First-principles data

Formula & System & Theory & Shortest adsorbate–surface N–Ge distance [Å] & Largest change in silicon-nitrogen bond length on adsorption [Å] & Largest change in carbon-nitrogen bond length on adsorption [Å] & Largest change in silicon-hydrogen bond length on adsorption [Å] \\
\hline
SiH3(NMe2) adsorbed on bare Ge(100), with buckled dimers (p(2×2)) & undissociated, 0.78 molecules/nm² & r2SCAN+rVV10 & 2.13 & 0.104 & 0.032 & -0.014 \\